DFT results

Within r²SCAN+rVV10, In3BiTe (space group P21/m) is found to have a bulk modulus of 23 GPa.
Within r²SCAN, Sc4Ge3 (space group I-43d) is found to have a bulk modulus of 87 GPa.
AlZr3N2 (space group P6_3/mmc) was studied in r²SCAN+rVV10, where its bulk modulus equals 180 GPa.
Within r²SCAN+rVV10, K2CuP (space group Cmcm) is found to have a bulk modulus of 28 GPa.
Within r²SCAN, Rh6CdSi3As (space group P-6m2) is found to have a bulk modulus of 209 GPa.
Within r²SCAN+rVV10, PbSn3 (space group P-4m2) is found to have a bulk modulus of 41 GPa.
Within r²SCAN+rVV10, NaGaO2 (space group Pna21) is found to have a bulk modulus of 83 GPa.
Within r²SCAN+rVV10, Ba3Bi4 (space group Cmcm) is found to have a bulk modulus of 34 GPa.